compound & symmetry & system & theory & result \\
\hline
V5Ru2Fe & I4/mmm, #139 & -2% uniaxial strain along [001] & DFT-LDA & calculated energy band gap 0.00 eV \\
CS2 & P4_2/mnm, #136 & at 2 GPa & rVV10 & conduction-band effective mass 0.82 m_e \\